First-principles data

At the PBE0 level, a lithium substitutional on magnesium in GaMgO₄Sc (R3m) (substitution level 1/4) shows a calculated gap between the highest occupied and lowest unoccupied levels of 0.000 eV, a total spin magnetic moment of the cell of 1 Bohr magnetons and a maximum local spin moment of 0.235 Bohr magnetons.
At the optPBE-vdW level, InN (F-43m) shows a calculated gap between the highest occupied and lowest unoccupied levels of 0.000 eV.
According to DFT (LDA), a neutral nitrogen vacancy defect (next to 2 Al and 2 B) in AlBN₂ (P-4m2) (simulation box of 32 atoms) has a calculated gap between the highest occupied and lowest unoccupied levels of 0.000 eV.
According to hybrid DFT (HSE06), MgPbSe₆Sn₄ (P2/m) has a calculated gap between the highest occupied and lowest unoccupied levels of 0.023 eV.
According to hybrid DFT (HSE06), Pd₁₁Sn₄Ta (P4/mmm) (pair in the middle configuration) has a calculated gap between the highest occupied and lowest unoccupied levels of 0.000 eV.
At the DFT (r2SCAN) level, Ga substituting for Zn in ZnIn2SnAs4 (I-42m) (1 in 4) shows a calculated gap between the highest occupied and lowest unoccupied levels of 0.000 eV.
At the hybrid DFT (HSE06) level, a neutral oxygen vacancy defect (site 2 of 3) in NaO₆RuSr₂ (P2₁/c) (simulation box of 40 atoms) shows a calculated gap between the highest occupied and lowest unoccupied levels of 0.677 eV, a total spin magnetic moment of the cell of 6 Bohr magnetons and a maximum local spin moment of 1.134 Bohr magnetons.
According to hybrid DFT (HSE06), Ca substituting for Sc (site 1 of 2) in Sc2TiO5 (Cmc21) (1 in 12) has a calculated gap between the highest occupied and lowest unoccupied levels of 2.606 eV, a total spin magnetic moment of the cell of 1 Bohr magnetons and a maximum local spin moment of 0.503 Bohr magnetons.
At the HLE17 level, Al substituting for O in SrRu2O6 (P-31m) (5.56% Al) shows a calculated gap between the highest occupied and lowest unoccupied levels of 0.000 eV.
At the PBEsol+D3(BJ) level, I substituting for S (site 1 of 4) in AsTeS2 (P1) (25% I) shows a calculated gap between the highest occupied and lowest unoccupied levels of 0.000 eV.
According to HSE06+D3(BJ), a bromine substitutional on tellurium (site 1 of 2) in Sb₄SeTe₂ (C2/m) (substitution level 1/12) has a calculated gap between the highest occupied and lowest unoccupied levels of 0.000 eV.
According to DFT-PBEsol, P substituting for Se (4-fold site) in PbCd3Se2Te2 (Cm) (1 in 8) has a calculated gap between the highest occupied and lowest unoccupied levels of 0.000 eV.
According to HSEsol, a neutral tantalum-on-niobium antisite defect in ordered Ta₀.₅Nb₀.₅As (Imm2) (36-atom supercell at -2.4% (001) epitaxial strain, {001} in tetragonal indexing) has a calculated gap between the highest occupied and lowest unoccupied levels of 0.000 eV.
At the rVV10 level, As substituting for Se in NaAg2TlSe2 (P-3m1) (1 in 18) shows a calculated gap between the highest occupied and lowest unoccupied levels of 0.000 eV.
At the r²SCAN+rVV10 level, an arsenic substitutional on selenium (next to 3 Cd and 1 Mg) in Cd₆MgSe₈Zn (I-4m2) (substitution level 1/16) shows a calculated gap between the highest occupied and lowest unoccupied levels of 0.000 eV.
According to DFT (LDA), AgBiSr₂ (Fm-3m) has a calculated gap between the highest occupied and lowest unoccupied levels of 0.109 eV.
At the hybrid DFT (HSE06) level, a zinc substitutional on boron in B₂BaO₆V (R-3) (substitution level 1/8) shows a calculated gap between the highest occupied and lowest unoccupied levels of 0.000 eV, a total spin magnetic moment of the cell of 3 Bohr magnetons and a maximum local spin moment of 1.000 Bohr magnetons.
At the BEEF-vdW level, a scandium substitutional on zirconium in zirconium pentatelluride (ZrTe₅) (Cmcm) (substitution level 1/6) shows a calculated gap between the highest occupied and lowest unoccupied levels of 0.000 eV.
At the HISS level, Ge₉SiSn₂ (P3m1) shows a calculated gap between the highest occupied and lowest unoccupied levels of 0.016 eV.
According to DD-r²SCANH, a neutral phosphorus vacancy defect (next to 3 Al and 1 Ga) in Al₃Ga₂InP₆ (P3m1) (simulation box of 48 atoms) has a calculated gap between the highest occupied and lowest unoccupied levels of 0.000 eV.
According to TM, CdHgSSe (Cm) has a calculated gap between the highest occupied and lowest unoccupied levels of 0.071 eV.
At the DD-r²SCANH level, a neutral potassium interstitial in AuK₂Na₃O₄ (C2/m) (simulation box of 30 atoms) shows a calculated gap between the highest occupied and lowest unoccupied levels of 2.790 eV, a total spin magnetic moment of the cell of 1 Bohr magnetons and a maximum local spin moment of 0.425 Bohr magnetons.
At the PBE0 level, Se substituting for O in Sr4IrO6 (R-3c) (1 in 24) shows a calculated gap between the highest occupied and lowest unoccupied levels of 2.110 eV, a total spin magnetic moment of the cell of 4 Bohr magnetons and a maximum local spin moment of 0.601 Bohr magnetons.
According to DFT (r2SCAN), Ge₈SiSn₃ (Cm) has a calculated gap between the highest occupied and lowest unoccupied levels of 0.000 eV.